Relaxed structures from a DFT study of interstitial Zn at the Frank partial of vacancy type in Si (Fd-3m)

They can include metastable forms and reference structures, such as a clean host or a free molecule. Learned potentials proposed many of the starting structures, and made any amorphous part.

The defect in the dipole's cell (Si616Zn, charge +2), relaxed in r2SCAN:
617
Lattice="21.269 -20.057 -2.2998 19.0102 20.057 1.6686 0 0 15.3992" pbc="T T T"
Si 31.868 -7.053 -0.555
Si 34.044 -6.049 -0.589
Si 34.054 -3.654 -0.614
Si 29.658 -3.22 -0.599
Si 36.288 -2.788 -0.623
Si 22.997 -13.393 -0.361
Si 23.021 -11.044 -0.365
Si 29.718 -10.597 -0.446
Si 25.25 -10.182 -0.393
Si 25.268 -7.828 -0.393
Si 20.732 -7.304 -0.358
Si 27.469 -6.87 -0.425
Si 20.715 -4.997 -0.354
Si 27.491 -4.496 -0.431
Si 22.916 -4.225 -0.368
Si 18.592 -1.136 -0.363
Si 18.445 -17.279 -0.339
Si 20.717 -16.527 -0.347
Si 20.742 -14.178 -0.341
Si 16.193 -13.321 -0.303
Si 16.2 -10.959 -0.294
Si 18.482 -10.344 -0.329
Si 18.492 -8.026 -0.336
Si 14.018 -6.883 -0.293
Si 14.032 -4.548 -0.329
Si 16.338 -4.172 -0.344
Si 22.712 -1.948 -0.295
Si 11.762 -9.715 -0.195
Si 11.728 -7.326 -0.164
Si 24.803 -1.09 -0.214
Si 7.359 -6.054 -0.085
Si 24.825 1.176 -0.124
Si 7.393 -3.635 -0.043
Si 9.662 -2.886 -0.048
Zn 27.694 -1.791 -0.013
Si 2.824 -0.382 0.042
Si 27.101 1.427 0.035
Si 7.314 0.439 0.13
Si 9.549 -0.348 0.241
Si 30.782 0.392 1.109
Si 32.998 -0.426 1.204
Si 32.932 -2.865 1.312
Si 13.177 -1.367 1.277
Si 39.708 -0.38 1.302
Si 37.461 0.395 1.278
Si 30.731 -6.338 1.379
Si 30.763 -3.911 1.362
Si 15.454 -1.138 1.435
Si 30.637 2.93 1.372
Si 32.907 3.664 1.366
Si 32.928 6.081 1.408
Si 26.373 -13.261 1.538
Si 26.399 -10.885 1.527
Si 28.582 -9.891 1.49
Si 28.623 -7.504 1.493
Si 24.116 -7.156 1.541
Si 26.279 -3.885 1.527
Si 15.429 1.127 1.532
Si 28.556 7.356 1.487
Si 28.523 9.745 1.518
Si 21.867 -17.288 1.576
Si 24.125 -16.491 1.569
Si 17.324 -14.124 1.615
Si 24.145 -14.128 1.561
Si 19.601 -13.425 1.589
Si 19.622 -11.086 1.591
Si 21.876 -10.323 1.565
Si 15.111 -10.096 1.639
Si 21.888 -7.99 1.564
Si 15.105 -7.751 1.626
Si 17.395 -7.245 1.593
Si 17.412 -4.946 1.582
Si 24.091 -4.829 1.55
Si 19.631 -4.229 1.577
Si 12.964 -3.655 1.594
Si 19.6 -1.923 1.573
Si 21.743 -1.145 1.635
Si 17.536 1.95 1.608
Si 26.265 6.918 1.616
Si 21.801 10.36 1.65
Si 24.081 10.981 1.616
Si 24.095 13.343 1.624
Si 12.837 -10.645 1.712
Si 25.975 -1.563 1.748
Si 21.695 1.155 1.684
Si 17.357 4.229 1.681
Si 23.943 4.199 1.667
Si 12.775 4.422 1.74
Si 26.247 4.583 1.656
Si 19.556 5.008 1.672
Si 19.547 7.314 1.677
Si 14.993 7.807 1.715
Si 21.785 8.041 1.657
Si 15.026 10.167 1.715
Si 17.253 11.042 1.686
Si 17.284 13.394 1.682
Si 19.539 14.186 1.662
Si 19.568 16.536 1.668
Si 21.84 17.291 1.66
Si 8.414 -6.996 1.824
Si 10.658 -6.369 1.787
Si 10.661 -3.95 1.835
Si 23.837 1.927 1.788
Si 12.803 6.8 1.754
Si 10.567 10.598 1.767
Si 3.979 -3.552 1.91
Si 6.249 -2.803 1.899
Si 3.999 2.8 1.944
Si 10.694 3.146 1.933
Si 6.233 3.659 1.935
Si 6.243 6.054 1.91
Si 8.421 7.054 1.878
Si 6.198 -0.389 2.029
Si 27.671 0.162 2.008
Si 3.961 0.406 1.979
Si 10.567 0.68 2.223
Si 29.714 -0.651 2.938
Si 12.606 -0.118 3.145
Si 34.06 -3.655 3.241
Si 29.583 -3.127 3.241
Si 36.292 -2.789 3.229
Si 36.333 -0.395 3.196
Si 34.103 0.409 3.152
Si 31.871 -7.06 3.303
Si 34.045 -6.05 3.263
Si 34.042 2.823 3.275
Si 36.311 3.57 3.262
Si 29.634 3.981 3.338
Si 31.874 7.023 3.349
Si 29.719 -10.601 3.408
Si 27.472 -6.791 3.414
Si 27.508 -4.407 3.425
Si 16.448 -1.902 3.381
Si 29.628 6.401 3.386
Si 18.447 -17.277 3.512
Si 20.72 -16.524 3.503
Si 20.746 -14.174 3.509
Si 23.001 -13.386 3.489
Si 16.19 -13.322 3.547
Si 23.028 -11.034 3.485
Si 18.482 -10.344 3.522
Si 25.257 -10.164 3.456
Si 18.493 -8.026 3.515
Si 25.286 -7.804 3.458
Si 20.733 -7.304 3.495
Si 20.718 -4.997 3.499
Si 14.032 -4.548 3.521
Si 16.338 -4.171 3.507
Si 22.921 -4.228 3.495
Si 18.59 -1.136 3.487
Si 18.541 1.164 3.536
Si 14.223 1.584 3.452
Si 25.175 7.778 3.546
Si 25.173 10.123 3.533
Si 27.447 10.672 3.461
Si 16.2 -10.96 3.556
Si 14.018 -6.882 3.557
Si 22.746 -1.948 3.559
Si 20.683 1.939 3.6
Si 27.331 3.685 3.57
Si 13.974 3.87 3.64
Si 20.649 4.245 3.594
Si 16.163 4.821 3.616
Si 22.866 4.967 3.592
Si 16.16 7.148 3.632
Si 22.887 7.265 3.579
Si 18.385 7.996 3.607
Si 18.404 10.328 3.606
Si 13.885 10.886 3.645
Si 20.657 11.098 3.58
Si 13.914 13.263 3.634
Si 20.685 13.437 3.582
Si 16.14 14.136 3.61
Si 22.961 14.141 3.557
Si 16.162 16.499 3.602
Si 18.419 17.299 3.595
Si 11.762 -9.715 3.655
Si 11.728 -7.327 3.686
Si 24.835 -1.092 3.733
Si 24.844 1.175 3.731
Si 11.668 7.494 3.691
Si 11.706 9.884 3.687
Si 7.359 -6.053 3.765
Si 7.393 -3.635 3.807
Si 9.662 -2.886 3.802
Si 9.562 6.324 3.802
Si 2.823 -0.382 3.892
Si 0.577 0.392 3.868
Si 27.115 1.392 3.917
Si 7.369 2.875 3.863
Si 9.549 3.893 3.851
Si 7.314 0.439 3.98
Si 9.548 -0.348 4.091
Si 30.738 0.375 4.927
Si 32.971 -0.426 5.038
Si 13.179 -1.367 5.128
Si 37.468 0.396 5.132
Si 30.722 -6.316 5.219
Si 30.738 -3.883 5.169
Si 32.918 -2.863 5.155
Si 39.712 -0.38 5.155
Si 30.629 2.913 5.22
Si 32.898 3.659 5.215
Si 28.577 -9.876 5.332
Si 28.615 -7.483 5.327
Si 15.458 -1.138 5.287
Si 32.926 6.077 5.257
Si 28.557 7.354 5.336
Si 21.868 -17.287 5.426
Si 24.125 -16.489 5.419
Si 24.146 -14.126 5.411
Si 19.601 -13.424 5.439
Si 26.373 -13.256 5.387
Si 19.624 -11.085 5.441
Si 26.4 -10.879 5.375
Si 21.879 -10.319 5.415
Si 21.895 -7.987 5.415
Si 17.394 -7.245 5.442
Si 24.122 -7.143 5.391
Si 17.412 -4.947 5.432
Si 24.12 -4.816 5.407
Si 19.63 -4.231 5.428
Si 26.307 -3.865 5.379
Si 12.965 -3.655 5.444
Si 19.604 -1.925 5.418
Si 15.431 1.127 5.382
Si 28.523 9.743 5.367
Si 17.324 -14.124 5.463
Si 15.111 -10.096 5.488
Si 15.105 -7.752 5.476
Si 21.746 -1.149 5.486
Si 21.697 1.15 5.531
Si 17.539 1.95 5.458
Si 17.358 4.228 5.531
Si 23.952 4.191 5.512
Si 26.255 4.569 5.497
Si 19.557 5.006 5.523
Si 26.269 6.907 5.46
Si 19.547 7.313 5.527
Si 21.786 8.039 5.508
Si 21.801 10.359 5.501
Si 17.252 11.043 5.536
Si 24.081 10.982 5.465
Si 24.095 13.344 5.474
Si 17.284 13.395 5.532
Si 19.538 14.186 5.511
Si 19.567 16.536 5.517
Si 21.84 17.291 5.51
Si 12.837 -10.645 5.561
Si 10.658 -6.369 5.636
Si 26.086 -1.579 5.612
Si 23.837 1.918 5.644
Si 12.774 4.422 5.589
Si 12.803 6.8 5.604
Si 14.992 7.808 5.565
Si 15.025 10.167 5.565
Si 10.569 10.593 5.621
Si 8.414 -6.996 5.673
Si 10.661 -3.95 5.685
Si 6.249 -2.803 5.748
Si 8.422 7.052 5.73
Si 3.979 -3.552 5.76
Si 3.961 0.406 5.829
Si 3.999 2.799 5.794
Si 10.693 3.147 5.783
Si 6.233 3.659 5.785
Si 6.244 6.053 5.761
Si 6.198 -0.389 5.879
Si 27.694 0.133 5.885
Si 10.566 0.681 6.072
Si 29.73 -0.667 6.796
Si 36.324 -0.395 7.04
Si 12.605 -0.117 6.993
Si 34.088 0.406 6.989
Si 31.863 -7.049 7.143
Si 34.041 -6.046 7.111
Si 34.053 -3.651 7.084
Si 29.594 -3.135 7.085
Si 36.287 -2.788 7.076
Si 34.039 2.821 7.122
Si 36.309 3.569 7.111
Si 16.457 -1.903 7.231
Si 29.63 3.98 7.183
Si 29.63 6.399 7.234
Si 31.873 7.024 7.197
Si 23.001 -13.385 7.339
Si 23.03 -11.033 7.335
Si 29.715 -10.59 7.252
Si 25.258 -10.161 7.306
Si 25.291 -7.802 7.306
Si 20.734 -7.302 7.343
Si 27.48 -6.795 7.267
Si 20.724 -4.995 7.348
Si 27.517 -4.417 7.274
Si 22.924 -4.22 7.34
Si 18.601 -1.137 7.339
Si 14.222 1.585 7.301
Si 27.447 10.672 7.309
Si 18.446 -17.277 7.36
Si 20.719 -16.524 7.353
Si 20.746 -14.174 7.359
Si 16.191 -13.322 7.396
Si 16.201 -10.96 7.405
Si 18.483 -10.343 7.371
Si 18.495 -8.025 7.364
Si 14.018 -6.882 7.406
Si 14.033 -4.548 7.37
Si 16.338 -4.172 7.357
Si 22.748 -1.941 7.414
Si 18.545 1.162 7.386
Si 27.328 3.686 7.424
Si 20.653 4.242 7.443
Si 22.871 4.958 7.44
Si 22.891 7.26 7.427
Si 25.178 7.774 7.39
Si 25.174 10.12 7.38
Si 20.657 11.1 7.429
Si 20.684 13.439 7.432
Si 22.96 14.142 7.407
Si 18.42 17.299 7.446
Si 11.762 -9.714 7.503
Si 11.728 -7.326 7.535
Si 24.85 -1.113 7.51
Si 20.686 1.935 7.45
Si 13.974 3.87 7.49
Si 16.162 4.822 7.465
Si 16.159 7.149 7.481
Si 11.668 7.492 7.543
Si 18.385 7.997 7.456
Si 11.707 9.882 7.539
Si 18.404 10.329 7.456
Si 13.885 10.886 7.496
Si 13.914 13.262 7.486
Si 16.14 14.136 7.461
Si 16.163 16.499 7.454
Si 7.359 -6.053 7.614
Si 24.841 1.153 7.585
Si 7.393 -3.635 7.656
Si 9.662 -2.886 7.652
Si 2.824 -0.382 7.743
Si 0.578 0.393 7.719
Si 27.116 1.399 7.736
Si 7.369 2.875 7.714
Si 9.55 3.892 7.702
Si 9.563 6.323 7.653
Si 7.314 0.439 7.83
Si 9.549 -0.348 7.941
Si 30.75 0.374 8.767
Si 32.977 -0.425 8.89
Si 30.743 -3.887 9.012
Si 32.92 -2.863 9.005
Si 13.178 -1.368 8.974
Si 39.706 -0.38 9.003
Si 37.459 0.396 8.978
Si 30.722 -6.318 9.07
Si 15.456 -1.137 9.132
Si 30.63 2.914 9.063
Si 32.898 3.659 9.062
Si 32.927 6.078 9.105
Si 26.373 -13.256 9.237
Si 26.4 -10.879 9.225
Si 28.578 -9.877 9.185
Si 28.616 -7.485 9.181
Si 24.123 -7.141 9.237
Si 26.309 -3.863 9.22
Si 15.43 1.127 9.23
Si 28.557 7.357 9.182
Si 28.523 9.745 9.216
Si 21.867 -17.287 9.275
Si 24.125 -16.489 9.268
Si 17.324 -14.123 9.312
Si 24.146 -14.126 9.26
Si 19.601 -13.423 9.288
Si 19.625 -11.085 9.29
Si 21.879 -10.318 9.264
Si 15.112 -10.096 9.337
Si 21.896 -7.986 9.263
Si 15.105 -7.751 9.325
Si 17.395 -7.245 9.291
Si 17.414 -4.947 9.282
Si 24.121 -4.814 9.252
Si 19.633 -4.23 9.277
Si 12.964 -3.655 9.293
Si 19.609 -1.925 9.276
Si 21.753 -1.151 9.338
Si 17.537 1.95 9.305
Si 26.252 4.58 9.342
Si 26.267 6.914 9.311
Si 21.801 10.359 9.348
Si 24.082 10.98 9.313
Si 24.096 13.342 9.323
Si 12.837 -10.644 9.41
Si 26.081 -1.575 9.421
Si 21.698 1.149 9.386
Si 17.358 4.229 9.379
Si 23.951 4.188 9.366
Si 12.775 4.422 9.44
Si 19.557 5.007 9.37
Si 19.548 7.314 9.375
Si 14.993 7.808 9.415
Si 21.786 8.04 9.353
Si 15.026 10.167 9.415
Si 17.253 11.042 9.386
Si 17.284 13.394 9.382
Si 19.538 14.186 9.362
Si 19.568 16.536 9.368
Si 21.84 17.291 9.36
Si 8.414 -6.996 9.523
Si 10.658 -6.369 9.485
Si 10.66 -3.95 9.535
Si 23.839 1.913 9.488
Si 12.804 6.8 9.455
Si 10.566 10.602 9.467
Si 3.979 -3.553 9.609
Si 6.249 -2.803 9.598
Si 3.999 2.801 9.643
Si 10.694 3.145 9.633
Si 6.234 3.661 9.635
Si 6.244 6.056 9.609
Si 8.42 7.06 9.577
Si 6.198 -0.389 9.729
Si 27.689 0.138 9.703
Si 3.962 0.407 9.679
Si 10.568 0.68 9.923
Si 29.719 -0.663 10.623
Si 12.607 -0.119 10.843
Si 34.088 0.409 10.84
Si 34.055 -3.652 10.931
Si 29.584 -3.129 10.918
Si 36.288 -2.788 10.927
Si 36.324 -0.394 10.893
Si 31.866 -7.051 10.991
Si 34.042 -6.048 10.961
Si 34.039 2.823 10.969
Si 36.31 3.57 10.96
Si 29.631 3.986 11.026
Si 31.875 7.025 11.046
Si 29.718 -10.598 11.101
Si 27.474 -6.793 11.118
Si 27.511 -4.411 11.12
Si 16.446 -1.902 11.079
Si 29.629 6.407 11.082
Si 18.446 -17.277 11.21
Si 20.719 -16.524 11.202
Si 20.746 -14.174 11.208
Si 23.001 -13.386 11.188
Si 16.192 -13.322 11.246
Si 23.029 -11.034 11.184
Si 18.483 -10.344 11.22
Si 25.257 -10.163 11.155
Si 18.494 -8.024 11.213
Si 25.288 -7.803 11.153
Si 20.735 -7.302 11.192
Si 20.724 -4.995 11.198
Si 14.031 -4.548 11.219
Si 16.336 -4.172 11.205
Si 22.928 -4.223 11.186
Si 18.587 -1.136 11.183
Si 18.538 1.164 11.234
Si 14.223 1.584 11.15
Si 25.175 7.779 11.24
Si 25.173 10.122 11.231
Si 27.447 10.672 11.159
Si 16.2 -10.959 11.254
Si 14.017 -6.883 11.255
Si 22.761 -1.942 11.271
Si 24.868 -1.107 11.328
Si 20.679 1.939 11.296
Si 27.328 3.706 11.269
Si 13.974 3.869 11.339
Si 20.649 4.245 11.292
Si 16.163 4.821 11.315
Si 22.866 4.967 11.284
Si 16.16 7.148 11.331
Si 22.887 7.265 11.275
Si 18.386 7.996 11.306
Si 18.405 10.328 11.305
Si 13.884 10.887 11.345
Si 20.658 11.098 11.279
Si 13.912 13.264 11.333
Si 20.685 13.437 11.281
Si 16.139 14.137 11.31
Si 22.961 14.141 11.257
Si 16.16 16.5 11.301
Si 18.417 17.3 11.295
Si 11.762 -9.715 11.353
Si 11.727 -7.327 11.385
Si 24.837 1.159 11.443
Si 11.667 7.495 11.391
Si 11.705 9.886 11.385
Si 7.36 -6.053 11.464
Si 7.393 -3.635 11.506
Si 9.662 -2.886 11.502
Si 27.109 1.413 11.545
Si 9.549 3.894 11.55
Si 9.562 6.325 11.499
Si 2.823 -0.382 11.591
Si 0.576 0.392 11.567
Si 7.369 2.875 11.562
Si 7.314 0.439 11.679
Si 9.549 -0.348 11.79
Si 30.746 0.398 12.576
Si 32.973 -0.424 12.74
Si 30.751 -3.893 12.823
Si 13.177 -1.367 12.826
Si 37.463 0.396 12.828
Si 30.722 -6.328 12.921
Si 32.925 -2.861 12.855
Si 39.709 -0.381 12.853
Si 30.627 2.938 12.914
Si 32.904 3.661 12.913
Si 28.58 -9.888 13.032
Si 28.617 -7.498 13.022
Si 15.455 -1.139 12.985
Si 32.925 6.081 12.955
Si 28.556 7.356 13.033
Si 21.867 -17.288 13.125
Si 24.125 -16.491 13.118
Si 24.145 -14.128 13.11
Si 19.601 -13.424 13.138
Si 26.373 -13.26 13.086
Si 19.624 -11.085 13.14
Si 26.398 -10.884 13.074
Si 21.879 -10.319 13.113
Si 21.894 -7.986 13.113
Si 17.394 -7.246 13.141
Si 24.123 -7.145 13.086
Si 17.41 -4.947 13.13
Si 24.118 -4.816 13.103
Si 19.629 -4.23 13.123
Si 26.308 -3.861 13.073
Si 12.964 -3.656 13.143
Si 19.594 -1.924 13.117
Si 15.43 1.127 13.081
Si 28.522 9.745 13.066
Si 17.324 -14.123 13.163
Si 15.111 -10.097 13.188
Si 15.103 -7.752 13.175
Si 21.734 -1.145 13.174
Si 21.687 1.155 13.231
Si 17.537 1.95 13.157
Si 17.357 4.228 13.23
Si 23.943 4.2 13.211
Si 26.248 4.582 13.193
Si 19.556 5.007 13.221
Si 26.265 6.917 13.161
Si 19.547 7.314 13.226
Si 21.785 8.04 13.205
Si 21.801 10.359 13.199
Si 17.253 11.042 13.235
Si 24.082 10.981 13.164
Si 24.096 13.343 13.173
Si 17.283 13.394 13.231
Si 19.538 14.186 13.211
Si 19.567 16.536 13.217
Si 21.84 17.291 13.209
Si 12.836 -10.645 13.261
Si 10.659 -6.37 13.336
Si 26.073 -1.549 13.293
Si 23.826 1.93 13.332
Si 12.775 4.422 13.288
Si 12.803 6.8 13.303
Si 14.992 7.808 13.264
Si 15.025 10.167 13.264
Si 10.567 10.599 13.318
Si 8.414 -6.996 13.373
Si 10.661 -3.95 13.385
Si 6.249 -2.803 13.448
Si 8.421 7.054 13.426
Si 3.979 -3.552 13.459
Si 3.961 0.406 13.528
Si 3.999 2.799 13.493
Si 10.693 3.147 13.482
Si 6.234 3.659 13.484
Si 6.244 6.054 13.458
Si 6.198 -0.389 13.578
Si 27.723 0.216 13.557
Si 10.566 0.681 13.772
Si 29.806 -0.61 14.509
Si 36.324 -0.395 14.739
Si 12.605 -0.118 14.693
Si 34.089 0.409 14.691
Si 34.04 2.823 14.822
Si 36.311 3.57 14.81
Si 16.449 -1.902 14.93
Si 29.628 3.982 14.888
Si 29.626 6.405 14.935
Si 31.874 7.022 14.898
Si 14.222 1.584 15.001
Si 27.447 10.672 15.01
Si 18.54 1.164 15.087
Si 27.317 3.716 15.127
Si 20.649 4.246 15.143
Si 22.866 4.967 15.138
Si 22.887 7.266 15.127
Si 25.176 7.777 15.093
Si 25.173 10.122 15.082
Si 20.657 11.099 15.129
Si 20.685 13.438 15.131
Si 22.961 14.141 15.107
Si 18.419 17.299 15.145
Si 20.682 1.939 15.15
Si 13.974 3.87 15.189
Si 16.162 4.821 15.165
Si 16.159 7.148 15.181
Si 11.668 7.493 15.241
Si 18.385 7.996 15.156
Si 11.706 9.884 15.236
Si 18.404 10.329 15.155
Si 13.885 10.886 15.195
Si 13.914 13.263 15.183
Si 16.14 14.136 15.159
Si 16.162 16.499 15.151
Si 0.577 0.392 15.417
Si 7.369 2.875 15.412
Si 9.55 3.893 15.401
Si 9.562 6.324 15.351
